DFT results

compound & functional & remark & dipole moment [D] \\
\hline
gaseous Ni(CH3N(CH3)NH)Cl & ωB97X-D3(BJ) & a ground state's spin is unsure & 5.98 \\